Computed values

1. Nb4Ru2NiAl9 (space group P4mm): vdW-DF-C09 density of states within about 0.4 eV of the Fermi level 0.686 states/eV per atom
2. MgLa4Ag2Zn (space group R-3m), on the lattice of MgSc4Ag2Zn: PBEsol density of states within about 0.2 eV of the Fermi level 0.817 states/eV per atom, elastic constant C11 210.9 GPa, elastic constant C12 143.0 GPa, elastic constant C13 102.6 GPa, elastic constant C33 237.2 GPa, elastic constant C44 12.46 GPa
3. C6H10S2 (space group P2_1/c), +1.5% biaxial strain parallel to (001), zero out-of-plane strain: HSE06+D3 calculated band gap 4.82 eV
4. Pb2NbO4 (space group I4/mmm): PBEsol+DMFT largest lasting moment of a d shell in the paramagnet 0.167 μB, largest instantaneous moment of a d shell 1.408 μB, mass enhancement of the quasiparticles 1.083